DFT results

## film of HfO2 on SiO2-covered Si(001), Si atom (bonded to 4 Si at 2.34 to 2.35 Å; 2.7 Å from the defect's centre; 7.2 Å into the Si from the Si/SiO2 interface at the channel's lower face) at interstitial H (charge -1; 7.4 Å into the Si from the Si/SiO2 interface at the channel's lower face) in a stack
HSE06 ΔSCF results
remark: atoms' shifts narrowly missed their lab check; one small model of the interface; the frozen core made Si's shifts 12% too large in test molecules
Si 2p core-level shift relative to the same atom in the defect-free structure: -0.49 eV

## zinc-blende SiGe, phosphorus-on-germanium substitution adjacent to the oxygen interstitial, an ordered alloy, charge -1, atom: Si with 1 O at 1.72 Å, 1 P at 2.39 Å and 3 Ge at 2.41 to 2.59 Å, 1.7 Å from the defect
r2SCAN ΔSCF results
remark: such values missed their lab check; one k-point can split like atoms by about 0.3 eV; the frozen core may make Si's shifts 10 to 20% too large
Si 2p binding energy shift with respect to the pristine bulk: 0.40 eV
initial-state term of ΔE_B(Si 2p) (defective minus perfect crystal): 0.24 eV
final-state contribution to the Si 2p core-level shift relative to the perfect crystal: 0.16 eV